Simulation summary

Compound; Symmetry; System; Theory; Remark; Result; experiment
CsCl₃; Pnma; -; r2SCAN+rVV10; -; mean atomic volume 33 A^3/atom; -
CsIn₂AsS₂; P4̄m2; -; r2SCAN+rVV10; -; mean atomic volume 29 A^3/atom; -
HfZrN₂S; P3m1; -; DFT-r2SCAN; -; conduction-band effective mass 0.45 mₑ; -
LiAgF₄; C2/m; -; DFT-r2SCAN; -; mean atomic volume 12 A^3/atom; -
K₃SbTe₄; I4̄3m; -; r2SCAN+rVV10; -; formation energy per atom -0.8 eV per atom; -
vanadium dioxyfluoride; Pnma; -; r2SCAN+rVV10; -; static ε_r 12; -
Ba8Hf7TiO24; C2/m; -; DFT-r2SCAN; -; mean atomic volume 14 A^3/atom; -
GeTeS; I2₁2₁2₁; -; DFT-r2SCAN; -; electronic contribution to the dielectric constant from r2SCAN 7.73; -
LiLuF4; I41/amd; -; DFT-r2SCAN; -; formation energy per atom -4.0 eV per atom; -
LaRhAl₄Si₂; P4/mmm; -; DFT-PBEsol; -; "phonon-limited resistivity along the most conductive direction at 300 K 28.15 μΩ cm; resistivity anisotropy ρ_max/ρ_min 1.69; Ziman resistivity ρ_e-ph at T = 77 K 4.45 μΩ cm; temperature coefficient of the phonon-limited resistivity at 300 K 0.38 % per K; electron mean free time in the Drude model at 300 K 10.7 fs; plasma frequency (PBEsol) 3.75 eV"; -
CaPd₃Si₂; P6/mmm; wavelength: 633, thickness: 10; DFT-PBEsol; -; "C* value in CIELAB colour space 6; solar absorptance of a flat surface 41 %; luminous transmittance in daylight (10 nm film) 41 %; width of the hyperbolic energy window 0.00 eV; 633 nm reflectivity contrast between light polarizations 29 points; average C_abs/V of a small sphere in water (λ = 400–700 nm) 23.1 μm² per μm³"; -
IrSbAs; P2₁/c; -; DFT-r2SCAN; -; "high-frequency relative permittivity 18.97; lowest zone-center optical phonon frequency 91 cm^-1; frequency of the highest optical mode at the Γ point (LO–TO splitting included) 291 cm^-1"; -
HfAu₂; I4/mmm; -; DFT-r2SCAN; the magnetic order is undecided; "maximum local magnetic moment 0.09 μB; volume magnetization μ_0M 0.04 T; magnitude of the spin polarisation P at the Fermi energy 27 %; energy of the lowest non-ferromagnetic order relative to the ferromagnetic state 4 meV per magnetic atom"; -
SrIn₇; P4/mmm; -; r2SCAN, for the best-conducting or the mean polarisation; -; energy of the lowest-lying plasmon mode for the most conducting or the mean polarization 11.08 eV; -
SrPd3Zn2; P6/mmm; -; DFT-r2SCAN; -; intrinsic resistivity at 300 K 7 μΩ cm; -
MgPt5P; P4/mmm; -; DFT-r2SCAN; -; mean atomic volume 15 A^3/atom; -
Th₂SiN₄; Fddd; -; DFT-r2SCAN; without LO-TO splitting; highest optical phonon frequency at Γ 782 cm^-1; -
ScSn₄; Cmmm; -; DFT-r2SCAN; -; formation energy per atom -0.2 eV per atom; -
Rb₂LiYF₆; Fm3̄m; -; DFT-HSE06; -; "high-frequency relative permittivity 2.09; lowest zone-center optical phonon frequency 66 cm^-1; frequency of the highest optical mode at the Γ point (LO–TO splitting included) 481 cm^-1"; -
TcAgP₄; C2/m; -; DFT-r2SCAN; -; formation energy per atom -0.3 eV per atom; -
SnSbTe₂; R3̄m; -; DFT-r2SCAN; -; "width of the hyperbolic energy window 0.00 eV; C* value in CIELAB colour space 2; color coordinate L* 92; a* (redness/greenness) 1; b* -1; minimum plasma frequency over polarization directions 5.83 eV"; -
IrO₂F; C2/c; -; DFT-r2SCAN; -; total magnetic moment per atom 0.0 μB per atom; -
LaScN2; R-3m; -; DFT-r2SCAN; -; "high-frequency relative permittivity 12.28; min. optical phonon freq. 42 cm^-1; frequency of the highest optical mode at the Γ point (LO–TO splitting included) 554 cm^-1; largest principal refractive index 3.65; max. principal BEC of Sc 4.18 e"; -
rubidium bromate; R3m; -; DFT-r2SCAN; -; formation energy per atom -0.7 eV per atom; formation enthalpy = -367.27 kJ/mol (298 K)